Calculated properties

Formula, Symmetry, System, Theory, Remark, Result
α-cristobalite SiO2(101) surface with 4.9 single silanol groups per nm², -, "Br atom (bonded to Ga; accepting an H bond from O; one of 3 alike) of intact adsorbed GaBr3, adsorbed at an areal density of 0.61/nm²", r2SCAN on r2SCAN+rVV10 geometries, -, "Bader charge of Br (ground state) -0.51 e; Bader charge of Br (with the core hole, counting its charge) 0.17 e; adsorbate's gain of Bader electrons with the core hole (which overstates the charge transfer) 0.09; range of the initial-state Br 3d5/2 shifts over the like atoms (highest less lowest) 0.30 eV"
a single Hf adatom on monolayer MoS2, -, -, transition-state theory on PBEsol, "the same calculation in r2SCAN+rVV10 missed its lab check on barriers; the adatom is metastable, as it's lower once it enters or rearranges the surface; assumes that the spin changes freely along the path; the prefactor is assumed, and may be tenfold off", rate per path of hopping in the easiest direction (25 °C) 320 s⁻¹; rate per path of hopping in the easiest direction (100 °C) 46000 s⁻¹; rate per path of hopping in the easiest direction (250 °C) 1.5e+07 s⁻¹; rate per path of hopping in the easiest direction (400 °C) 3.9e+08 s⁻¹
4H-SiC, -, "(B_Si + Al_Si) complex, 4H polytype, charge -1, spin 1/2, on the hexagonal site of Si and the quasi-cubic site of Si, about Cs symmetry, nucleus: C with 1 B at 1.60 Å, 2 Si at 1.86 to 1.87 Å and 1 Al at 2.02 Å, 3.19 Å from the atom with the most spin", r2SCAN on HSE06 geometries, in a test radical the isotropic part was over 25% off the all-electron value, isotropic ¹³C hyperfine coupling a 18.0 MHz; axial ¹³C hyperfine coupling b (A∥ = a + 2b) 6.30 MHz
"Si(100)-(2×1), with one OH and one H on each dimer, and every OH on the same side of the row", -, "band of the bend of SiH bonded to three Si (4 modes per cell) at the reacting site before the step O-H* + O-MoO2Cl* → (O)2MoO2* + HCl (earlier: MoO2Cl2 binds at O-H and loses Cl as HCl), 1.2 nm² cell", r2SCAN+rVV10, -, harmonic wavenumber (intensity-weighted mean) 616 cm-1; harmonic wavenumber with D in place of H 458 cm-1
Cu, Fm-3m, "Br trapped at a vacancy, Br next to 12 Cu", DFT-r2SCAN, "not checked against measurements; the small cell strains the interstitial, raising its energy", "binding energy of interstitial Br to the vacancy (positive if they attract, without zero-point energy) 4.44 eV; binding energy of interstitial Br to the vacancy (positive if they attract, with zero-point energy) 4.46 eV"
SiBr2I2* → SiBrI2* + Br* on Si-terminated HfSi(210) (b < c < a), -, -, rev-vdW-DF2, it probably has a faster way to split, Br-Si distance in the transition state (breaking bond) 3.03 Å; magnitude of the transition state's imaginary frequency (rigid slab) 20 cm-1; net Bader charge on the adsorbate in the transition state -1.49 e; zero-point correction to the forward barrier 0.00 eV
NbAs, I4_1md, "freestanding 0.68-nm-thick (112)-oriented thin film, thickness: 6 atomic layers, non-equivalent faces, top termination: Nb, top-side adsorbate: N (ordered, 3.2 atoms/nm²), T = 300 K, J ∥ [1-10]", RPBE on rescaled r2SCAN geometries, not checked against measurements; functionals differ widely on its moments, ballistic conductance per width 1.69 G₀/nm; ballistic conductance per cross-sectional area 0.191 ×10¹⁵ S/m²; ratio to the bulk's ballistic conductance per area 3.17; ratio to the bulk's conductivity (at the same constant relaxation time) 0.841
"uncharged 180° domain wall in an NbOI2-type monolayer of NbOClBr (Cl above, Br below)", -, "started between two pairs of chains, two walls per 2 cells", r2SCAN+rVV10, "not checked against measurements; the wall may be at a saddle, and functionals differ widely", wall energy (negative if stripes are preferred) 0.13 meV/Å; peak polar displacement between the walls as a share of the uniform layer's 0.99
Pca2_1 Hf0.5Zr0.5O2(111) ferroelectric capacitor with Pt(111) electrodes under short-circuit boundary conditions, -, "6 cation planes thick, ordered alloy, fcc Pt strained to fit the film, abrupt single-domain model, polarization counted from cubic fluorite, with 1/2 H added for each outermost cation at its top interface, polarized away from the top interface", PBEsol with a finer k-mesh on r2SCAN+rVV10 geometries, not checked against measurements; an electrode reconstructed in the reference capacitor; includes any change in the interface's reconstruction, "energy change from the stoichiometric interface (relative to H2 at 0 K, uncorrected) -0.44 eV per H added"
surface-chlorinated monoclinic HfO2(-111) (Cl coverage: 9.2 atoms/nm²), -, "reaction Hf(CH3COO)4* → Hf vacancy + Hf(CH3COO)4(g) at a top Hf atom (originally bonded to 4 O and 3 Cl), surface area of 1.31 nm² per cell", rev-vdW-DF2//r2SCAN+rVV10, not checked against measurements; includes the strain of a crowded layer; may include a rearrangement of the surface, desorption energy of the etch product 3.07 eV
pristine MgO (100) facet, -, "N atom (in a molecule with no bond to the surface; bonded to 2 C and Hf; one of 3 alike) of intact adsorbed HfCp(NMe2)3, adsorbed at an areal density of 0.71/nm²", PBEsol ΔSCF on r2SCAN+rVV10 geometries, not checked against measurements, "core-level N 1s binding-energy shift (relative to N bonded to 2 C and Hf in gaseous HfCp(NMe2)3, a mean over 3 such atoms) 0.01 eV"
β-Si3N4, -, "(H_i + Ge_Si) complex, total magnetization (μB): 1 for q = -2, 0 for q = -3, metastable minimum for q = -3", DD-r2SCAN, it has rearranged away from the named sites; one charge is never the lowest (negative U); the pair isn't bound at some charges; such values missed their lab check, vertical photoionization energy (electron release from charge -3) 1.64 eV; vertical emission energy if radiative (hole capture at charge -3) 5.31 eV
amorphous In-Ga-Zn oxide (In:Ga:Zn = 3:1:2), -, "O atom (neighbours Zn at 1.94 Å (which has 4 O), In at 2.16 Å (6 O), In at 2.33 Å (6 O), In at 2.34 Å (5 O)), defect-free, quenched sample 7, 1 eV broadening, energy scale calibrated to ZnO's measured peak", r2SCAN with a full core hole, not checked against measurements; a learned potential made the glass, peak cross-section of the O K-edge absorption (1st of 2 peaks) 0.97 Mb; peak cross-section of the O K-edge absorption (2nd of 2 peaks) 0.89 Mb
"In-Ga-Zn oxide (amorphous, 4:1:1 metal atomic ratio)", -, "O atom (bonded to 4 In; 2.97 Å from the defect) at interstitial H (charge +1; as a hydroxyl; nearest metals Ga at 2.7 Å, Ga at 2.7 Å, In at 2.8 Å, In at 2.8 Å and In at 3.0 Å)", DFT-r2SCAN, "not checked against measurements; a learned potential made the glass; without the cell's charged background, about 0.2 eV higher per unit of positive charge; with the core hole its sign may differ", initial-state O 1s binding-energy shift (relative to its element's mean in the defect-free film) 0.26 eV; initial-state O 1s binding-energy shift (relative to the same atom without the defect) -0.07 eV
NiSi2, Fm-3m, "randomly placed Co atoms on Ni sites, 12.1 per 100 lattice sites, or 36% of the Ni sites, atoms at rest, averaged over directions", PBEsol + Kubo-Greenwood, "the extrapolation to zero broadening is over 20% unsure; the cells have too few levels near the Fermi level for a sure extrapolation; unreliable and perhaps mostly an artifact, as the method gives even the perfect crystal a sizable resistivity; functionals differ widely on it", residual resistivity 3.8 μΩ cm; residual resistivity per defect concentration 0.31 μΩ cm per % of sites
amorphous gallium zinc oxide with an atomic Ga:Zn ratio of 2:1, -, "Zn atom (bonded to 4 O and 1 H; to 4 O without the defect; 1.76 Å from the defect) at interstitial H (charge -1; as H on metal; nearest metals Ga at 1.6 Å, Zn at 1.8 Å, Ga at 3.0 Å, Ga at 3.1 Å and Ga at 3.2 Å)", DFT-r2SCAN, "not checked against measurements; a learned potential made the glass; usually not the lowest form at this charge; includes a lasting rearrangement of the glass; without the cell's charged background, about 0.2 eV higher per unit of positive charge; with the core hole its sign may differ", initial-state Zn 1s binding-energy shift (relative to its element's mean in the defect-free film) 0.53 eV; initial-state Zn 1s binding-energy shift (relative to the same atom without the defect) 0.27 eV
gaseous Ti(NEt2)4⁻, -, "doublet, anion of: tetrakis(diethylamido)titanium", ωB97X-D3(BJ), -, Hirshfeld charge on the Ti atom 0.41 e; Hirshfeld charge on each diethylamido ligand -0.35 e; Hirshfeld spin population on the Ti atom 0.88; Hirshfeld spin population on each diethylamido ligand 0.03
atomic Si on Si-precovered Rh(211) (4.5 Si/nm²), -, in-plane cell area 1.78 nm², optB88-vdW//rev-vdW-DF2, the same calculation in rev-vdW-DF2 missed its lab check on clean surfaces; the clean surface's cell may differ in width, change in adsorption energy from the clean surface (positive if weaker) 0.82 eV
monoclinic ZrO2, P21/c, "interstitial O, net spin 0 μB at charge 0 and 1 μB at charge -1", HISS, "a lower electronic state was found; one charge is never the lowest (negative U); one vibration describes it poorly; from an extrapolated curve; such barriers missed their lab check, and real ones can be far lower", classical capture barrier from the configuration-coordinate curves (electron capture at charge 0) 0.23 eV; Marcus capture barrier (electron capture at charge 0) 0.11 eV
Mo3Si, Pm-3n, "freestanding 0.18-nm-thick (100)-oriented thin film, thickness 1 atomic layer(s), Mo/Si surfaces on both sides", PBEsol on rescaled r2SCAN geometries, this method missed its lab check on elements' work functions; partly reconstructed from the ideal cut, work function 4.15 eV
non-centrosymmetric orthorhombic Pca21 Hf0.5Zr0.5O2 with Se on 6.25% of the anion positions, -, "zero external stress, one special quasi-random Hf16Zr16O60Se4 cell, domain-wall-free switching with interchange of the spacer and polar layers", DFT-PBEsol, not checked against measurements, "switching barrier 123.2 meV per formula unit; energy of the reversed state relative to the start, with the dopants left in place 73.9 meV per formula unit; spontaneous polarization (half the charge switched along c) 51.7 μC/cm²"
the gas-phase ligand exchange RuHCl3 + SiH4 → RuH2Cl2 + SiH3Cl, -, -, transition-state theory with Eckart tunneling on PW6B95-D3(BJ)//ωB97X-D3(BJ), "not checked against measurements; a ground state's spin is unsure; spin-contaminated; needs a change of spin, so may be far slower; a path in another spin may be far faster", "log10 of the rate constant in cm³ molecule⁻¹ s⁻¹ (100 °C, singlet path, high-pressure limit) -14.8; log10 of the rate constant in cm³ molecule⁻¹ s⁻¹ (200 °C, singlet path, high-pressure limit) -14.5; log10 of the rate constant in cm³ molecule⁻¹ s⁻¹ (300 °C, singlet path, high-pressure limit) -14.2; log10 of the rate constant in cm³ molecule⁻¹ s⁻¹ (400 °C, singlet path, high-pressure limit) -14.0"
α-Al2O3, R-3c, "La on Al's site next to Y on Al's site, charge -1, spin 1/2, about C1 symmetry, nucleus: O with 3 Al at 1.78 to 1.97 Å and 1 La at 2.18 Å, 3.19 Å from the atom with the most spin", r2SCAN on HSE06 geometries, -, quadrupole coupling eQVzz/h of ¹⁷O 3.61 MHz; net spin on the atom (in its Voronoi cell) 0.104 electrons
splitting of surface-bound SiH3CH3 into surface-bound SiH2CH3 and one hydrogen adatom on the Si termination of C54-TiSi2(111) precovered with N(CH3)2 at an areal density of 3.7 nm⁻², -, in-plane cell area 1.36 nm², optB88-vdW//rev-vdW-DF2, "the same calculation in rev-vdW-DF2 missed its lab check on clean surfaces' barriers; the barrier may be too high, as the path starts above the reactants' lowest state; the layer rearranges into a higher form than its reference, and a lower one may exist; it binds differently on the clean surface; the clean surface's value is doubtful", "energy of the transition state less that on the clean surface, both relative to the gas 0.69 eV"